Simulation summary

Compound & Symmetry & Functional & Bulk modulus [GPa] \\
\hline
Al2PI2Br & I-42d & r2SCAN & 18 \\
tetragonal LiScTiO$_{4}$ & P4$_{1}$22 & r2SCAN & 130 \\
monoclinic ScZr$_{23}$N$_{32}$ & Pm & r2SCAN & 204 \\
trigonal RbHf$_{2}$N$_{3}$ & P$\bar{3}$m1 & r2SCAN & 142 \\
1T-ZrTe$_{2}$ & - & r²SCAN+rVV10 & 27 \\
H2Si2C2O & P-3m1 & r²SCAN+rVV10 & 70 \\
rhombohedral LiTeO$_{3}$ & R3 & r²SCAN+rVV10 & 78 \\
hexagonal Cr$_{2}$(TeO$_{3}$)$_{3}$ & P6$_{3}$/m & r2SCAN & 48 \\
monoclinic HfSiS$_{4}$ & C2/m & r2SCAN & 20 \\
hexagonal HfMoB$_{2}$C & P$\bar{6}$m2 & r2SCAN & 285 \\
orthorhombic Rb$_{2}$NiAs$_{2}$ & Cmcm & r2SCAN & 22 \\
monoclinic Ti$_{22}$Ta$_{2}$O$_{49}$ & Pm & r²SCAN+U & 197 \\
orthorhombic CsPt$_{2}$Ge$_{2}$ & Fmmm & r2SCAN & 36 \\
monoclinic Cs$_{2}$TeBrClF$_{4}$ & C2/c & r2SCAN & 10 \\
orthorhombic SrSc$_{7}$As$_{4}$S$_{4}$ & Cmmm & r2SCAN & 87 \\
orthorhombic Sm$_{2}$TiO$_{5}$ & - & r2SCAN & 143 \\
triclinic Ga(OH)$_{2}$Cl & P1 & r2SCAN & 54 \\
hexagonal Y$_{5}$Si$_{3}$H & P6$_{3}$/mcm & r2SCAN & 81 \\
monoclinic Ag$_{2}$Hg$_{4}$Cd$_{2}$In$_{2}$TeS$_{9}$ & C2 & r²SCAN+rVV10 & 54 \\
TiRu2Al2 & I4/mmm & r2SCAN & 203 \\
rhombohedral KTbS$_{2}$ & R$\bar{3}$m & r2SCAN & 47 \\
tetragonal Mn$_{2}$AlO$_{6}$ & P4$_{2}$/mnm & r2SCAN & 238 \\
tetragonal HoRh$_{2}$P$_{2}$ & I4/mmm & r2SCAN & 184 \\
hexagonal Hf$_{2}$W$_{3}$C$_{5}$ & P6$_{3}$/mmc & r2SCAN & 331 \\
monoclinic CsAuGa$_{2}$S$_{4}$ & P2/m & r²SCAN+rVV10 & 16 \\
tetragonal MgZnHfO$_{4}$ & P4$_{1}$22 & r²SCAN+rVV10 & 160 \\
rhombohedral BeB$_{12}$H$_{12}$ & R$\bar{3}$ & r2SCAN & 14 \\
monoclinic MoPoO$_{5}$ & P2$_{1}$/c & r2SCAN & 57 \\
tetragonal MgZn$_{13}$P$_{4}$Se$_{8}$ & P$\bar{4}$2m & r²SCAN+rVV10 & 71 \\
monoclinic MgNiPt$_{4}$Zn$_{4}$ & Pm & r2SCAN & 174 \\
FeSn(BO3)2 & R-3 & r2SCAN & 165 \\
tetragonal Hf$_{9}$GeSi$_{4}$ & I4/mcm & r2SCAN & 146 \\